First-principles data

1. amorphous SiO2 with 4.1 OH per nm², band of the umbrella of CH3 bonded to N (4 modes per cell) at the reacting site after the step O-H* + SiMe2(NMe2)2 → O-SiMe(NMe2)2* + CH4, 1.5 nm² cell: r²SCAN+rVV10 (remark: such values missed their lab check in r2SCAN+rVV10; one small patch, and a learned potential made the glass; the product may have lower forms) harmonic wavenumber of the band's lowest mode 1425 cm-1, harmonic wavenumber of the band's highest mode 1466 cm-1
2. hydroxylated α-Al2O3(0001) surface with 15.3 bridging OH groups per nm², band of the bend of OH bonded to two Al (the 3rd highest in wavenumber of 4 such; 2 modes per cell) at the reacting site before the step O-H* + O-MoF5* → (O)2MoF4* + HF (earlier: MoF6 binds at O-H and loses F as HF), cell area 1.4 nm²: r²SCAN+rVV10 (remark: such values missed their lab check in r2SCAN+rVV10; less sure, as it couples to atoms that were held) harmonic wavenumber of the band's lowest mode 772 cm-1, harmonic wavenumber of the band's highest mode 800 cm-1, harmonic wavenumber (as seen by a field normal to the surface) 776 cm-1, harmonic wavenumber (as seen by a field parallel to the surface) 794 cm-1
3. Si(100)-2×1 saturated with one OH and one H per dimer (OH groups aligned on one side of the row), band of the bend of SiH bonded to three Si (2 modes per cell) at the reacting site before the step O-H* + HfCl4 → O-HfCl3* + HCl, cell area 1.2 nm²: r²SCAN+rVV10 harmonic wavenumber of the band's lowest mode 601 cm-1, harmonic wavenumber of the band's highest mode 621 cm-1
4. β-Si3N4(0001) surface terminated with 6.0 NH2 and 6.0 NH per nm², band of the rock of CH3 bonded to Si (the highest in wavenumber of 3 such; 2 modes per cell) at the reacting site after the step N-H* + SiMe3Cl → N-SiMe2Cl* + CH4, cell area 1.5 nm²: r²SCAN+rVV10 (remark: such values missed their lab check in r2SCAN+rVV10; the product may have lower forms) harmonic wavenumber of the band's lowest mode 828 cm-1, harmonic wavenumber of the band's highest mode 857 cm-1, harmonic wavenumber (as seen by a field normal to the surface) 855 cm-1, harmonic wavenumber (as seen by a field parallel to the surface) 842 cm-1
5. H/Ge(100)-(2×1) at 1 ML coverage (one H on each dimerized Ge), band of the C-H stretch of CH3 bonded to N (the lower in wavenumber of 2 such; 2 modes per cell) at the reacting site after the step Ge-H* + SiMe3(NMe2) → Ge-NMe2* + SiHMe3, cell area 1.3 nm²: r²SCAN+rVV10 (remark: the product may have lower forms) harmonic wavenumber of the band's lowest mode 2897 cm-1, harmonic wavenumber of the band's highest mode 2929 cm-1, harmonic wavenumber (as seen by a field normal to the surface) 2929 cm-1, harmonic wavenumber (as seen by a field parallel to the surface) 2907 cm-1
6. adsorbate-free Al(111), band of the Al-Cl stretch of Cl bonded to Al and Mo (mixed with the motion of the slab's own bonds; 3 modes per cell) at the reacting site after the step MoOCl4 → MoOCl3* + Cl*, cell area 1.1 nm²: r²SCAN+rVV10 (remark: such values missed their lab check in r2SCAN+rVV10; the product may have lower forms) harmonic wavenumber of the band's lowest mode 317 cm-1, harmonic wavenumber of the band's highest mode 330 cm-1
7. hydroxylated m-HfO2(-111) with 2.3 terminal and 2.3 bridging OH groups per nm², band of the rock of CH3 bonded to C (mixed with the twist of CH2 bonded to C and S; C-C stretch of CH3 bonded to C; the higher in wavenumber of 2 such; 2 modes per cell) at the reacting site after the step OH* + EtSH → SEt* + H2O, cell area 1.3 nm²: r²SCAN+rVV10 (remark: such values missed their lab check in r2SCAN+rVV10; the product may have lower forms) harmonic wavenumber of the band's lowest mode 1044 cm-1, harmonic wavenumber of the band's highest mode 1064 cm-1
8. clean Si0.75Ge0.25(001)-2×1, band of the bend of SiH bonded to Ge and two Si (2 modes per cell) at the reacting site after the step SiH4(g) → SiH3* + H* (at the two atoms of one dimer (bare Si and bare Si)), cell area 2.4 nm²: r²SCAN+rVV10 (remark: the product may have lower forms) harmonic wavenumber of the band's lowest mode 609 cm-1, harmonic wavenumber of the band's highest mode 621 cm-1
9. (2×1)-reconstructed Si0.5Ge0.5(100) surface with each dimer atom capped by a single H, band of the rock of CH3 bonded to Si (the highest in wavenumber of 3 such; 3 modes per cell) at the reacting site after the step Si-H* + SiMe3(NMe2) → Si-SiMe3* + HNMe2, cell area 1.2 nm²: r²SCAN+rVV10 (remark: one random arrangement of the alloy; the product may have lower forms) harmonic wavenumber of the band's lowest mode 846 cm-1, harmonic wavenumber of the band's highest mode 854 cm-1
10. clean Si0.25Ge0.75(001)-2×1, band of the rock of SiH3 bonded to Si (mixed with the motion of the slab's own bonds; 2 modes per cell) at the reacting site after the step SiH4(g) → SiH3* + H* (at the two atoms of one dimer (bare Si and bare Si)), cell area 2.5 nm²: r²SCAN+rVV10 (remark: the product may have lower forms) harmonic wavenumber of the band's lowest mode 516 cm-1, harmonic wavenumber of the band's highest mode 524 cm-1
11. otherwise H-covered 4H-SiC(0001), band of the bend of SiH bonded to three C (2 modes per cell) at the reacting site before the step Cl* + H* → HCl(g) (at two neighbouring top atoms (Si-Cl and Si-H)), 1.0 nm² cell: r²SCAN+rVV10 (remark: less sure, as it couples to atoms that were held) harmonic wavenumber of the band's lowest mode 784 cm-1, harmonic wavenumber of the band's highest mode 801 cm-1
12. adsorbate-free Ru(0001), band of the antisymmetric deformation of CH3 bonded to Ru and Si (the lower in wavenumber of 2 such; 2 modes per cell) at the reacting site before the step Cl* + SiMe3* → SiMe3Cl (earlier: SiMe3Cl dissociates at its bond to Cl), cell area 1.0 nm²: r²SCAN+rVV10 (remark: such values missed their lab check in r2SCAN+rVV10) harmonic wavenumber of the band's lowest mode 1321 cm-1, harmonic wavenumber of the band's highest mode 1340 cm-1